DFT results

## Pt-Ag-Sn compound Pt$_4$Ag$_3$Sn in I4/mmm, (110) plane strained biaxially by -1.2%
DFT-HSE06 results
remark: doubtful: the k-mesh, or the interpolation on it, may be too coarse
density of states within about 0.2 eV of the Fermi level: 0.299 states/eV per atom

## SbSO in I4/mmm
LDA+SOC results
density of states within about 0.2 eV of the Fermi level: 0.112 states/eV per atom

## La3Mg4Y in P4/mmm, on the lattice of Sr3Mg4Y
WC results
density of states within about 0.2 eV of the Fermi level: 1.225 states/eV per atom

## Sr2HfMoO6 in Fm-3m
AM05 results
density of states within about 0.2 eV of the Fermi level: 0.425 states/eV per atom

## ReB3 in R-3m, +3% biaxial strain in the (0001) plane
SCAN+rVV10 results
density of states within about 0.2 eV of the Fermi level: 0.336 states/eV per atom
energy relative to the unstrained cell: 24.06 meV/atom
mean in-plane stress, positive in tension: 13.86 GPa

## niobium telluride (Nb$_3$Te$_2$) in I4/mmm, uniaxially strained by -1.5% along [110]
r²SCAN+D3(BJ) results
density of states within about 0.2 eV of the Fermi level: 0.444 states/eV per atom
energy relative to the unstrained cell: 3.418 meV/atom
uniaxial stress, positive in tension: -3.197 GPa

## Ti-Rh compound Ti$_2$Rh in I4/mmm, uniaxially strained by -3% along [001]
revTPSS results
density of states within about 0.2 eV of the Fermi level: 0.508 states/eV per atom
mean Fermi velocity: 3.871 10⁵ m/s

## SnAsSe$_2$ in P2$_1$/m
DFT-HSE06 results
density of states within about 0.2 eV of the Fermi level: 0.162 states/eV per atom

## Ca-Cu-Ga compound CaCu$_2$Ga in R$\bar{3}$m
DFT-r2SCAN results
density of states within about 0.2 eV of the Fermi level: 0.391 states/eV per atom
mean Fermi velocity: 7.649 10⁵ m/s
shear modulus (Hill average): 33.22 GPa
Young's modulus (Hill average): 84.85 GPa
elastic constant C11: 168.8 GPa
elastic constant C12: 56.93 GPa

## Hf3Se4Te2 in C2/m, at 1 GPa
vdW-DF-cx results
density of states within about 0.2 eV of the Fermi level: 0.107 states/eV per atom

## scandium phosphide (ScP) in P$\bar{6}$m2
mTASK results
density of states within about 0.2 eV of the Fermi level: 0.046 states/eV per atom

## strontium copper manganese germanide (SrCuMnGe$_2$) in I$\bar{4}$m2, uniaxially strained by +3% along [001]
PBEsol+SOC results
density of states within about 0.2 eV of the Fermi level: 0.558 states/eV per atom
largest spin moment on one atom: 3.146 μB
largest orbital moment on one atom, in size: 0.013 μB